| crystal | space group | functional | result |
|---|---|---|---|
| Ag3TcBr2Cl6 | C2/m | r2SCAN+rVV10 | nearest-neighbour Tc–Cl distance 2.35 Å; nearest-neighbour Ag–Br distance 2.62 Å |
| SrNiNpS3 | Cmcm | r²SCAN | nearest-neighbour Ni–S distance 2.27 Å; nearest-neighbour Np–S distance 2.70 Å; nearest-neighbour Sr–S distance 2.98 Å |
| K3Ce2ScS6 | C2/m | r2SCAN+rVV10 | nearest-neighbour Sc–S distance 2.66 Å; nearest-neighbour Ce–S distance 2.85 Å; nearest-neighbour K–S distance 3.14 Å |
| Ag2SnSiS4 | Pmn21 | r²SCAN | nearest-neighbour Si–S distance 2.11 Å; nearest-neighbour Ag–S distance 2.55 Å; nearest-neighbour Sn–S distance 2.62 Å |
| La2Mg2Sn3 | C2/m | r²SCAN | first-neighbor distance r(Sn–Sn) 2.83 Å; nearest-neighbour Mg–Sn distance 2.85 Å; nearest-neighbour La–Sn distance 3.24 Å |
| NaCO2Br | C2/m | r²SCAN | nearest-neighbour C–O distance 1.16 Å; nearest-neighbour Na–O distance 2.51 Å; nearest-neighbour Na–Br distance 2.89 Å |
| Y4IrAl12 | Im-3m | r²SCAN | nearest-neighbour Ir–Al distance 2.48 Å; first-neighbor distance r(Al–Al) 2.82 Å; nearest-neighbour Y–Al distance 3.04 Å |
| RbY2AgS4 | Cmcm | r2SCAN+rVV10 | nearest-neighbour Ag–S distance 2.47 Å; nearest-neighbour Y–S distance 2.74 Å; nearest-neighbour Rb–S distance 3.14 Å |